First-principles data

Cu2 Ge1 (Fm3̄m)
functional: LDA
DOS near E_F (about ±0.2 eV): 0.365 states/eV per atom
average Fermi velocity: 10.72 10⁵ m/s

Mg2SnSiN4 (I-42m), at 2 GPa
functional: r²SCAN
mean atomic volume: 12 Å³ per atom

Ag1 I4 In1 (I4̄)
functional: r²SCAN
frequency of the lowest Γ-point optical mode (negative values denote imaginary frequencies): 27.42 cm-1

Mg6Cu2Pd (P-3m1)
functional: MACE-MPA-0 (machine-learned potential)
E_f: -0.2 eV per atom

Ba2 Mg2 Se3 Te1 (Pm)
functional: TASK
remark: doubtful
CBM effective mass: 0.58 mₑ

Co1 Nb1 Si2 Ti1 (I4̄m2), at 7.5 GPa
functional: TM
DOS near E_F (about ±0.2 eV): 0.716 states/eV per atom
spin polarization near the Fermi level: 5.51 %
maximum local spin moment: 1.191 μ_B

Ba1 Br6 Cd1 Sr1 (Imm2)
functional: GAM
remark: doubtful: it includes the strain energy of another functional's geometry
E_f: -1.6 eV per atom

Pb2 S2 Se1 Sn2 Te1 (Pm), -1.2% uniaxial strain along [100]
functional: r2SCAN+rVV10
largest Pb–ligand distance in the first coordination shell: 3.638 Å
strain averaged over the two transverse directions: 0.359 %

Sr2LuSbO6 (C2/m)
functional: HSE
computed direct gap E_g,dir: 5.608 eV

Al1 Ga1 Mg1 S3 Te1 (P1)
functional: PET-OMAD-S+D3(BJ) (machine-learned potential)
VRH shear modulus G: 20.15 GPa
Hill Young's modulus E_H: 52.02 GPa
highest Gamma-point phonon wavenumber of the calculated cell: 434.3 cm-1
polycrystalline Poisson's ratio ν (Hill average): 0.291
aggregate compressional wave velocity V_P: 4.386 km s⁻¹
transverse sound velocity v_t of the polycrystalline aggregate: 2.381 km s⁻¹

Al1 Ga1 S1 Se1 (P3m1)
functional: LDA
mean atomic volume: 23 Å³ per atom

Ba2 Cd2 Cu2 S5 (C2/m), +2% uniaxial strain along [001], other dimensions held
functional: r²SCAN
energy difference ΔE with respect to the unstrained lattice: 1.925 meV atom⁻¹
applied uniaxial stress (σ > 0 for tension): 1.259 GPa

filled beta-cristobalite-type CsTaN₂
functional: TASK
remark: doubtful
reciprocal of the direction-averaged inverse hole effective mass: 0.537 mₑ

In2BiSbS6 (Pmn21), -0.75% biaxial strain in the (100) plane
functional: mBJ
computed band gap E_g: 2.2 eV

Ni1 Pr1 Si2 (Amm2)
functional: r²SCAN
remark: doubtful: the cells may be in different spin or electronic states, so their differences needn't come from the stated change
E_f: -0.5 eV per atom

CdZnSe2 (P3m1)
functional: PET-OMAD-S (machine-learned potential)
average κ_L at room temperature: 4.159 W/(m K)
κ_ph(300 K) perpendicular to the c axis: 4.316 W/(m K)
lattice thermal conductivity κ_L along c at room temperature: 3.846 W/(m K)
average lattice thermal conductivity of the isotopically pure crystal at room temperature: 4.255 W/(m K)

Mg1 Te3 Zn2 (C222₁)
functional: LDA
remark: doubtful: it includes the strain energy of another functional's geometry
E_f: -0.4 eV per atom

Hg3 S2 Se1 (R3m)
functional: PET-OMat-S (machine-learned potential)
VRH shear modulus G: 16.14 GPa
Hill Young's modulus E_H: 43.30 GPa
elastic tensor component C11: 68.54 GPa
elastic tensor component C12: 36.64 GPa
elastic tensor component C13: 30.12 GPa
elastic tensor component C33: 78.79 GPa

Au1 Sn2 Zr1 (P4/mmm)
functional: r²SCAN
DOS near E_F (about ±0.2 eV): 0.453 states/eV per atom
average Fermi velocity: 6.174 10⁵ m/s

Au1 Li1 Nb1 (Cmme), at 9 GPa
functional: r²SCAN
frequency of the lowest Γ-point optical mode (negative values denote imaginary frequencies): 50.56 cm-1

In1 N3 Sc2 (Cmcm)
functional: r²SCAN
frequency of the lowest Γ-point optical mode (negative values denote imaginary frequencies): 126.0 cm-1
average κ_L at room temperature: 14.51 W/(m K)
average lattice thermal conductivity of the isotopically pure crystal at room temperature: 14.52 W/(m K)

Ag1 Ba1 Na1 S3 Sn1 Te1 (P1)
functional: HISS
computed band gap E_g: 2.6 eV

Ni1 Rh1 Y1 (P6̄m2), on the lattice of YNiCu
functional: GGA-PBEsol
basal-plane resistivity scaling figure of merit (ρ_0λ): 134.7 10⁻¹⁶ Ω m²
out-of-plane (c-axis) ρλ product: 37.76 10⁻¹⁶ Ω m²

F6 Ga1 Pb1 Tl1 (P3)
functional: WC
reciprocal of the direction-averaged inverse hole effective mass: 1.569 mₑ